DFT results

With hybrid DFT (HSE06), we obtain for tetragonal Sr2SiO4 (space group No. 139) a theoretical minimum direct energy gap of 6.242 eV.

Calculations on cubic Rb2AgAsF6 (space group No. 225) with DFT (r2SCAN) yield a density ρ of 4.473 g/cm^3, a mean nearest-neighbour (NN) spacing of 2.297 Å, a lattice parameter a of 8.856 Å and a mean bond length between the As site and its 6 nearest neighbours of 2.045 Å.

With DFT (PBEsol), we obtain for CsRbSn2O3 (space group R-3m) a hole effective mass (harmonic mean over directions) of 0.207 m_e, an isotropic shear modulus μ (Hill approximation) of 19.80 GPa, a Young's modulus E in the Hill approximation of 46.93 GPa, a second-order elastic constant C11 of 77.36 GPa and a second-order elastic constant C12 of 21.83 GPa.

With DFT (r2SCAN), we obtain for YAu2GaAl (space group P4/nmm) an enthalpy of formation of -0.75 eV per atom.

Calculations on monoclinic NiPd2Sn4 (space group No. 8) (-4.5% biaxial strain in the (010) plane) with BEEF-vdW yield a density of states within about 0.2 eV of the Fermi energy of 0.392 states/eV per atom.

Calculations on hexagonal NiCo5Ge3 (space group No. 193) (at 6 GPa) with PBEsol+DMFT yield a highest long-lived on-site d-electron moment in the paramagnetic (PM) phase of 0.343 μB, a maximum equal-time d-shell moment of 1.444 μB and a mass enhancement factor of 1.571.

Calculations on Ni2P (space group I4/mcm) (on the lattice of Ni2B) with DFT (r2SCAN) yield a density of states within about 0.2 eV of the Fermi energy of 0.256 states/eV per atom.

Calculations on triclinic C10H15N3O8 (space group No. 1) with DD-RSH-CAM yield a theoretical minimum direct energy gap of 8.174 eV.

With DFT (PBEsol), we obtain for monoclinic Hg2InBi5 (space group No. 8) a density of states within about 0.2 eV of the Fermi energy of 0.473 states/eV per atom.

With r2SCAN+rVV10, we obtain for monoclinic Hf2ZrSnTe6S2 (space group No. 10) a density of states within about 0.4 eV of the Fermi energy of 0.240 states/eV per atom.

With DFT (PBEsol), we obtain for tetragonal ZnNiN (space group No. 123) (remark: doubtful: the average over energy may be far from the value at the Fermi level itself, and can even change the other way) a density of states within about 0.2 eV of the Fermi energy of 0.753 states/eV per atom.

Calculations on monoclinic HfTaNbWC4 (space group No. 8) (-0.5% uniaxial strain along [001]) with DFT (PBEsol) yield a density of states within about 0.2 eV of the Fermi energy of 0.307 states/eV per atom, a strain energy of 0.433 meV/atom and a uniaxial tensile stress (negative in compression) of -2.517 GPa.